| Crystal | System | Theory | Remark | Thermochemical threshold at 0 K [eV] |
|---|---|---|---|---|
| gas-phase dissociative ionization e⁻ + P(OH)(OiPr)2 → P(OH)(OiPr) + OiPr⁺ (rearranged) + 2 e⁻ | - | PBE0-D3(BJ)//ωB97X-D3(BJ) | not checked against measurements | 9.49 |
| gas-phase dissociative electron attachment e⁻ + LaH(OiPr)2 → La(OiPr)2⁻ + H | - | ωB97M-V//ωB97X-D3(BJ) | not checked against measurements | 2.21 |
| gas-phase ion-pair formation e⁻ + RhCp(vtms)(CO) → RhCp(CO)⁻ + SiMe3(vinyl)⁺ + e⁻ | vtms: vinyltrimethylsilane | PBE0-D3(BJ)//ωB97X-D3(BJ) | not checked against measurements | 9.52 |
| electron attachment to an isolated Mn(SiH3)(CO)5 molecule with dissociation into neutral Mn(CO)5 and the SiH3⁻ anion | - | B2GP-PLYP-D3(BJ)//ωB97X-D3(BJ) | not checked against measurements | 1.40 |